Formula  Symmetry  Theory  Remark  Orientationally averaged effective hole mass (harmonic average) [m_e]
HfLi2TeO6  R3  DFT (LDA)  doubtful  2.334